Formula & Space group & Theory & Magnetic moment [μB/atom] \\
\hline
CrSe2 & P-3m1 & optB88-vdW & 0.74 \\